| Crystal | Symmetry | Theory | Bulk modulus [GPa] |
|---|---|---|---|
| AlGa$_{2}$As$_{3}$ | Cmc2$_{1}$, no. 36 | PET-MAD-S 1.6+D3(BJ) (machine-learned potential) | 70 |